Simulation summary

N on P's site next to interstitial H in zinc-blende GaP [F-43m] (charge 0, spin 1/2, about C3v symmetry, nucleus: P with 4 Ga at 2.36 Å, 4.32 Å from the atom with the most spin, mean of 3 alike) was studied in HSE06 hybrid DFT (remark: the isotropic part lacks core polarization), where its weakest principal phosphorus-31 hyperfine coupling equals -2.61 MHz, its intermediate-magnitude principal value of the ³¹P hyperfine tensor equals -3.40 MHz and its strongest principal phosphorus-31 hyperfine coupling equals -4.15 MHz.